{"compound": "Sc6Al2N", "space_group": "Fm-3m", "system": "Ga incorporated on the Al sublattice (Ga_{Al}), 1 in 8", "method": "DFT (PBEsol)", "substitutional energy [eV]": -0.38}